DFT results

freestanding (001)-oriented Hf0.5Zr0.5O2 thin film 6 cation layers thick, cut from the ferroelectric orthorhombic Pca2_1 phase, polar axis ∥ c, alternating Hf/Zr planes, 3 H2O added per face per 26 Å², +/− faces from as-cut P | one-shot HSE06 on r²SCAN+rVV10 orbitals and geometries (remark: not checked against measurements; the film left that phase as it relaxed, and what it became depends on the search; some molecules are loosely bound and turn easily; sensitive to the arrangement of H; the k-mesh can miss a band edge) | ionisation energy (polarization's negative face): 5.81 eV | electron affinity (polarization's positive face): 1.61 eV | electron affinity (polarization's negative face): 0.75 eV | theoretical band gap (counting any surface states): 5.06 eV
freestanding (010)-oriented antipolar Pbca HfO2 thin film with a thickness of 6 cation layers, 2 O replaced with 2 NH per face per 50 Å² surface unit cell, indices based on a 10.0 × 5.2 × 5.0 Å unit cell | one-shot HSE06 on r²SCAN+rVV10 orbitals and geometries (remark: not checked against measurements; sensitive to the arrangement of H; the k-mesh can miss a band edge) | ionisation energy (mean of both faces): 7.36 eV | electron affinity (mean of both faces): 2.50 eV | theoretical band gap (counting any surface states): 4.86 eV
freestanding (010)-oriented antipolar Pbca ZrO2 thin film with a thickness of 6 cation layers, top and bottom surfaces each with 2 HF added per 51 Å², Miller indices of the 10.1 × 5.3 × 5.1 Å cell | r²SCAN+rVV10 (remark: the same calculation in HSE06 missed its lab check; sensitive to the arrangement of H; the k-mesh can miss a band edge) | ionisation energy (from the bulk band edge, mean of both faces): 7.80 eV
a free-standing (111) film of 6 cation layers cut from polar orthorhombic (Pca21) ZrO2, polar axis c, with 1 × (OH⁻ added on the positive face and H⁺ added on the negative face), doped with 2 La for Zr and 1 O vacancy per 46 Å² cell, dopants in the middle layers | one-shot HSE06 on r²SCAN+rVV10 orbitals and geometries (remark: not checked against measurements; the doped film is only metastable; sensitive to the arrangement of H; the k-mesh can miss a band edge) | ionisation energy (polarization's positive face): 7.29 eV | ionisation energy (polarization's negative face): 6.55 eV | electron affinity (polarization's positive face): 2.43 eV | electron affinity (polarization's negative face): 1.68 eV | theoretical band gap (counting any surface states): 4.86 eV
a free-standing (001) film of 6 cation layers cut from monoclinic (P21/c) HfO2, 2×1 cell, bare, doped with 1 Al for Hf and 1 F for O per 53 Å² cell, dopants in the middle layers | r²SCAN+rVV10 (remark: not checked against measurements; the k-mesh can miss a band edge) | ionisation energy (mean of both faces): 7.41 eV | electron affinity (mean of both faces): 3.23 eV | theoretical band gap (counting any surface states): 4.18 eV
substrate-free TiO2 film (tetragonal rutile, P42/mnm) with (100) orientation and 6 layers of cations, (2×2) cell, 5 HF(ads)/54 Å² on each side | r²SCAN+rVV10 (remark: not checked against measurements; some molecules are loosely bound and turn easily; sensitive to the arrangement of H; the k-mesh can miss a band edge) | ionisation energy (mean of both faces): 7.33 eV | electron affinity (mean of both faces): 4.87 eV | theoretical band gap (counting any surface states): 2.46 eV
a free-standing (110) film of 4 cation layers cut from rutile (P42/mnm) GeO2, 2×1 cell, with 1 × (O added as a peroxide) on each face per 36 Å² cell | one-shot HSE06 on r²SCAN+rVV10 orbitals and geometries (remark: this method missed its lab check; the k-mesh can miss a band edge) | ionisation energy (from the bulk band edge, mean of both faces): 9.56 eV
slab model of the tetragonal ZrO2 (101) surface (P42/nmc, free-standing, 6 cation layers), indexed on a 3.6 × 3.6 × 5.2 Å cell, clean surfaces, 1 Y substituting for Zr and 1 interstitial H per 45 Å² cell, dopants in the subsurface cation layer | r²SCAN+rVV10 (remark: not checked against measurements; the k-mesh can miss a band edge) | ionisation energy (face near the dopants): 7.01 eV | ionisation energy (far face): 6.70 eV | electron affinity (face near the dopants): 3.20 eV | electron affinity (far face): 2.89 eV | theoretical band gap (counting any surface states): 3.82 eV